{"compound": "Pt3Al", "space_group": "#140", "system": "Co on the Al site (Co_Al), 1 out of 8", "method": "PBEsol", "electronic density of states near the Fermi level (within about 0.4 eV) [states/eV per atom]": 0.686, "spin polarisation near the Fermi level [%]": -15.69, "maximum atom-resolved spin moment [μ_B]": 2.255}
{"compound": "LaCoIrGe2", "space_group": "#119", "method": "PBEsol", "electronic density of states near the Fermi level (within about 0.4 eV) [states/eV per atom]": 0.634}
{"compound": "Hf2ZrS4Se2", "system": "neutral S vacancy (V_S) (site 3 of 4) in a sheet, calculated in a cell of 27 atoms", "method": "r²SCAN+D3(BJ)-ATM", "WF [eV]": 4.9}
{"compound": "CaAg3In", "space_group": "I4mm", "system": "(100) surface, 6.2 Å film", "method": "rev-vdW-DF2", "computed energy band gap [eV]": 0.0}